Calculated properties

[DFT (r2SCAN)] cadmium(II) telluride (CdTe), Zr replacing Cd, 1 in every 16 substituted: a-axis lattice constant = 6.576 angstrom, average bond length at the dopant site (4 nearest neighbors) = 2.867 angstrom, relative change in mean atomic volume = 0.884 %
[DFT (r2SCAN)] dinickel germanide (Ni2Ge) in P6_3/mmc, Sb replacing Ge, 1 in every 12 substituted: a-axis lattice constant = 4.003 angstrom, cell length c = 5.058 angstrom, average bond length at the dopant site (11 nearest neighbors) = 2.578 angstrom, relative change in mean atomic volume = 1.643 %
[DFT (r2SCAN)] YCu3Ga2 in P63/mmc, Ge substituting for Ga, 1 in 12: a-axis lattice constant = 4.102 angstrom, cell length c = 13.18 angstrom, average bond length at the dopant site (10 nearest neighbors) = 2.704 angstrom, relative change in mean atomic volume = -0.076 %
[DFT (r2SCAN)] Mg2Cd2HgTe5 in Cm, I substituting for Te (next to 2 Hg and 2 Mg), 1 in 15: a-axis lattice constant = 8.046 angstrom, lattice parameter b = 23.15 angstrom, cell length c = 4.662 angstrom, average bond length at the dopant site (4 nearest neighbors) = 3.087 angstrom, relative change in mean atomic volume = 1.989 %
[DFT (PBEsol)] Pd12Bi11AsSb4 in P1: a-axis lattice constant = 8.055 angstrom, lattice parameter b = 8.131 angstrom, cell length c = 11.97 angstrom
[DFT (r2SCAN)] In3Al2AsSb4 in I-4m2: a-axis lattice constant = 4.451 angstrom, cell length c = 31.56 angstrom
[DFT (r2SCAN)] Mg2Sc3Pd3 in P6_3/mcm, Ti replacing Sc, 1 in every 12 substituted: a-axis lattice constant = 7.915 angstrom, cell length c = 5.479 angstrom, average bond length at the dopant site (15 nearest neighbors) = 3.154 angstrom, relative change in mean atomic volume = -1.197 %
[DFT (r2SCAN)] AlCu in P2_1/m: a-axis lattice constant = 2.808 angstrom, lattice parameter b = 4.006 angstrom, cell length c = 4.894 angstrom, calculated density = 5.655 g/cm^3, average nearest-neighbor distance ⟨dNN⟩ = 2.478 angstrom, interaxial angle β in the conventional cell = 105.0 °; vs experiment: AlCu (η, C2/m): density = 5.31 g/cm³